DFT results

compound & case & method & remark & result \\
\hline
rock-salt MgO co-substituted with 1 Li at Mg sites and 1 F at O sites in 16 formula units & lowest-energy configuration found, zero stress, space group I4mm, pseudocubic axes with a ≤ b ≤ c & LDA & the same calculation in r2SCAN+rVV10 missed its lab check & polar soft-mode frequency ω_SM along a 423 cm^-1; wavenumber of the soft transverse optical phonon polarised along b 410 cm^-1; c-axis soft-mode frequency 410 cm^-1; fractional soft-mode contribution to ε_ion along a 0.57; soft-mode fraction of the ionic dielectric tensor component ε_ion,bb 0.23; Δε_soft/ε_ion along c 0.23 \\
rutile TiO2 with 1 Ga for Ti and 1 Sb for Ti in 16 formula units & lowest arrangement found, stress-free, space group Fmm2, the ideal rutile cell's axes a ≤ b & PBEsol & the same calculation in r2SCAN+rVV10 missed its lab check; the cell is polar, so this may be a frozen ferroelectric's response; its symmetry isn't settled; undoped rutile TiO2 comes out much too soft & polar soft-mode frequency ω_SM along a 16 cm^-1; wavenumber of the soft transverse optical phonon polarised along b 16 cm^-1; c-axis soft-mode frequency 32 cm^-1; fractional soft-mode contribution to ε_ion along a 0.72; soft-mode fraction of the ionic dielectric tensor component ε_ion,bb 0.72; Δε_soft/ε_ion along c 0.86 \\
perovskite-type GdScO3 & (111)-oriented film under 0% biaxial strain, space group P21/c, pseudocubic setting with a ≤ b ≤ c & PBEsol & the same calculation in r2SCAN+rVV10 missed its lab check; functionals give different space groups; r2SCAN+rVV10 missed a lab check of how strain shifts anatase's soft mode & polar soft-mode frequency ω_SM along a 105 cm^-1; wavenumber of the soft transverse optical phonon polarised along b 154 cm^-1; c-axis soft-mode frequency 154 cm^-1; fractional soft-mode contribution to ε_ion along a 0.69; soft-mode fraction of the ionic dielectric tensor component ε_ion,bb 0.28; Δε_soft/ε_ion along c 0.28 \\
perovskite BaTiO3:Sr,Zr (4 Sr_Ba + 4 Zr_Ti per 8 f.u.) & stress-free P1 structure, one SQS configuration, axes of the pseudocubic cell with a ≤ b ≤ c & PBEsol & the same calculation in r2SCAN+rVV10 missed its lab check; the cell is polar, so this may be a frozen ferroelectric's response & polar soft-mode frequency ω_SM along a 58 cm^-1; wavenumber of the soft transverse optical phonon polarised along b 108 cm^-1; c-axis soft-mode frequency 67 cm^-1; fractional soft-mode contribution to ε_ion along a 0.23; soft-mode fraction of the ionic dielectric tensor component ε_ion,bb 0.17; Δε_soft/ε_ion along c 0.15 \\
perovskite (BaTiO3)_8 cell with 1 O missing and Zn occupying 1 of the Ti positions & lowest-energy config. found, stress = 0, SG Cm, pseudocubic a ≤ b ≤ c & LDA & the same calculation in r2SCAN+rVV10 missed its lab check; the cell is polar, so this may be a frozen ferroelectric's response & polar soft-mode frequency ω_SM along a 85 cm^-1; wavenumber of the soft transverse optical phonon polarised along b 85 cm^-1; c-axis soft-mode frequency 148 cm^-1; fractional soft-mode contribution to ε_ion along a 0.35; soft-mode fraction of the ionic dielectric tensor component ε_ion,bb 0.35; Δε_soft/ε_ion along c 0.25 \\
RP Sr3Hf2O7 & film, (001) orientation, 0% biaxial strain, space group No. 36 (Cmc2₁), ideal Ruddlesden-Popper cell axes a ≤ b & LDA & the same calculation in r2SCAN+rVV10 missed its lab check; r2SCAN+rVV10 missed a lab check of how strain shifts anatase's soft mode & polar soft-mode frequency ω_SM along a 90 cm^-1; wavenumber of the soft transverse optical phonon polarised along b 90 cm^-1; fractional soft-mode contribution to ε_ion along a 0.11; soft-mode fraction of the ionic dielectric tensor component ε_ion,bb 0.11 \\
TiO2:Ga,Li (rutile, 1 Ga_Ti + 1 Li_i in 16 f.u.) & most stable configuration found, cell and ions fully relaxed, Cm symmetry, ideal rutile axes (a ≤ b) & PBEsol & the same calculation in r2SCAN+rVV10 missed its lab check; the rutile cell can't hold a distortion that may lower it; undoped rutile TiO2 comes out much too soft & polar soft-mode frequency ω_SM along a 97 cm^-1; wavenumber of the soft transverse optical phonon polarised along b 77 cm^-1; c-axis soft-mode frequency 87 cm^-1; fractional soft-mode contribution to ε_ion along a 0.15; soft-mode fraction of the ionic dielectric tensor component ε_ion,bb 0.22; Δε_soft/ε_ion along c 0.24 \\
rutile-type TiO2 with 1 substitutional Sr on the Ti sublattice and 1 vacancy on the O sublattice per 12-formula-unit cell & most stable ordering identified (P1), optimized at zero stress, undistorted rutile axes labeled so that a ≤ b & r2SCAN+rVV10 & this method missed its lab check; the rutile cell is probably only metastable; the rutile cell is partly reconstructed; the rutile cell can't hold a distortion that may lower it; the cell is polar, so this may be a frozen ferroelectric's response; undoped rutile TiO2 comes out much too soft & polar soft-mode frequency ω_SM along a 81 cm^-1; wavenumber of the soft transverse optical phonon polarised along b 81 cm^-1; c-axis soft-mode frequency 88 cm^-1; fractional soft-mode contribution to ε_ion along a 0.13; soft-mode fraction of the ionic dielectric tensor component ε_ion,bb 0.19; Δε_soft/ε_ion along c 0.16 \\
RP Ba4Ti3O10 & stress-free, space group Fmm2, the ideal Ruddlesden-Popper cell's axes a ≤ b & r2SCAN+rVV10 & this method missed its lab check; the cell is polar, so this may be a frozen ferroelectric's response & polar soft-mode frequency ω_SM along a 169 cm^-1; wavenumber of the soft transverse optical phonon polarised along b 169 cm^-1; c-axis soft-mode frequency 119 cm^-1; fractional soft-mode contribution to ε_ion along a 0.30; soft-mode fraction of the ionic dielectric tensor component ε_ion,bb 0.30; Δε_soft/ε_ion along c 0.17 \\
perovskite (CaTiO3)_8 cell with 1 Ca missing and W occupying 1 of the Ti positions & stress-free P1 cell, most stable ordering found, pseudocubic frame with a ≤ b ≤ c & LDA & the same calculation in r2SCAN+rVV10 missed its lab check; the perovskite cell's tilts and polarity may come from its cation order; the cell is polar, so this may be a frozen ferroelectric's response & polar soft-mode frequency ω_SM along a 66 cm^-1; wavenumber of the soft transverse optical phonon polarised along b 89 cm^-1; c-axis soft-mode frequency 66 cm^-1; fractional soft-mode contribution to ε_ion along a 0.27; soft-mode fraction of the ionic dielectric tensor component ε_ion,bb 0.20; Δε_soft/ε_ion along c 0.12 \\
(001)-oriented anatase TiO2/ZrO2 superlattice & 2/1 cation-layer repeat, stress σ = 0, SG C2/c, ideal anatase axes, a ≤ b & LDA & the same calculation in r2SCAN+rVV10 missed its lab check; one mode may be slightly unstable & polar soft-mode frequency ω_SM along a 151 cm^-1; wavenumber of the soft transverse optical phonon polarised along b 151 cm^-1; c-axis soft-mode frequency 151 cm^-1; fractional soft-mode contribution to ε_ion along a 0.10; soft-mode fraction of the ionic dielectric tensor component ε_ion,bb 0.10; Δε_soft/ε_ion along c 0.11 \\
perovskite BaZrO3:Bi,Na (1 Bi_Ba + 1 Na_Ba per 8 f.u.) & Pm-symmetry configuration, lowest in energy of those found, stress σ = 0, pseudocubic directions with c ≥ b ≥ a & LDA & the same calculation in r2SCAN+rVV10 missed its lab check; the cell is polar, so this may be a frozen ferroelectric's response & polar soft-mode frequency ω_SM along a 123 cm^-1; wavenumber of the soft transverse optical phonon polarised along b 68 cm^-1; c-axis soft-mode frequency 124 cm^-1; fractional soft-mode contribution to ε_ion along a 0.12; soft-mode fraction of the ionic dielectric tensor component ε_ion,bb 0.15; Δε_soft/ε_ion along c 0.14 \\
rutile-type TiO2 with 2 substitutional In on the Ti sublattice and 1 vacancy on the O sublattice per 16-formula-unit cell & most stable ordering identified (P1), optimized at zero stress, undistorted rutile axes labeled so that a ≤ b & LDA & the same calculation in r2SCAN+rVV10 missed its lab check; the rutile cell can't hold a distortion that may lower it; undoped rutile TiO2 comes out much too soft & polar soft-mode frequency ω_SM along a 214 cm^-1; wavenumber of the soft transverse optical phonon polarised along b 132 cm^-1; c-axis soft-mode frequency 68 cm^-1; fractional soft-mode contribution to ε_ion along a 0.23; soft-mode fraction of the ionic dielectric tensor component ε_ion,bb 0.17; Δε_soft/ε_ion along c 0.52 \\
(Nb_Mg)_2(Li_Mg)_6 in rock-salt MgO, 16-f.u. cell & lowest arrangement found, stress-free, space group Fmmm, pseudocubic axes a ≤ b ≤ c & LDA & the same calculation in r2SCAN+rVV10 missed its lab check & polar soft-mode frequency ω_SM along a 178 cm^-1; wavenumber of the soft transverse optical phonon polarised along b 203 cm^-1; c-axis soft-mode frequency 203 cm^-1; fractional soft-mode contribution to ε_ion along a 0.19; soft-mode fraction of the ionic dielectric tensor component ε_ion,bb 0.13; Δε_soft/ε_ion along c 0.13 \\
perovskite BaTiO3 with 4 La for Ba and 4 Ga for Ti in 8 formula units & one quasi-random cell, stress-free, space group Cc, pseudocubic axes a ≤ b ≤ c & LDA & the same calculation in r2SCAN+rVV10 missed its lab check & polar soft-mode frequency ω_SM along a 135 cm^-1; wavenumber of the soft transverse optical phonon polarised along b 135 cm^-1; c-axis soft-mode frequency 95 cm^-1; fractional soft-mode contribution to ε_ion along a 0.16; soft-mode fraction of the ionic dielectric tensor component ε_ion,bb 0.16; Δε_soft/ε_ion along c 0.17 \\
rock-salt MgO with 2 Sc in place of Mg and 1 vacant Mg site in a 16 f.u. cell & lowest arrangement found, stress-free, space group Fmm2, pseudocubic axes a ≤ b ≤ c & PBEsol & the same calculation in r2SCAN+rVV10 missed its lab check & polar soft-mode frequency ω_SM along a 330 cm^-1; wavenumber of the soft transverse optical phonon polarised along b 330 cm^-1; c-axis soft-mode frequency 321 cm^-1; fractional soft-mode contribution to ε_ion along a 0.11; soft-mode fraction of the ionic dielectric tensor component ε_ion,bb 0.11; Δε_soft/ε_ion along c 0.13 \\
rock-salt CaO supercell with 4 of its 16 Ca atoms replaced by Sr & one quasi-random cell, stress-free, space group Fmm2, pseudocubic axes a ≤ b ≤ c & r2SCAN+rVV10 & this method missed its lab check & polar soft-mode frequency ω_SM along a 227 cm^-1; wavenumber of the soft transverse optical phonon polarised along b 227 cm^-1; c-axis soft-mode frequency 229 cm^-1; fractional soft-mode contribution to ε_ion along a 0.22; soft-mode fraction of the ionic dielectric tensor component ε_ion,bb 0.22; Δε_soft/ε_ion along c 0.57 \\
perovskite BaTiO3:Na,Ta (4 Na_Ba + 4 Ta_Ti per 8 f.u.) & disorder modeled by one SQS, zero external stress, Cc space group, a ≤ b ≤ c in pseudocubic notation & PBEsol & the same calculation in r2SCAN+rVV10 missed its lab check; the cell is polar, so this may be a frozen ferroelectric's response & polar soft-mode frequency ω_SM along a 60 cm^-1; wavenumber of the soft transverse optical phonon polarised along b 62 cm^-1; c-axis soft-mode frequency 62 cm^-1; fractional soft-mode contribution to ε_ion along a 0.28; soft-mode fraction of the ionic dielectric tensor component ε_ion,bb 0.16; Δε_soft/ε_ion along c 0.16 \\
(100)-oriented TiO2/HfO2 superlattice in the rutile structure & alternating 7 and 1 cation planes, zero stress, space group P2/m, ideal rutile axes & LDA & the same calculation in r2SCAN+rVV10 missed its lab check; the rutile cell can't hold a distortion that may lower it; functionals disagree on whether it's polar; undoped rutile TiO2 comes out much too soft & polar soft-mode frequency ω_SM along a 144 cm^-1; wavenumber of the soft transverse optical phonon polarised along b 132 cm^-1; c-axis soft-mode frequency 49 cm^-1; fractional soft-mode contribution to ε_ion along a 0.50; soft-mode fraction of the ionic dielectric tensor component ε_ion,bb 0.76; Δε_soft/ε_ion along c 0.20 \\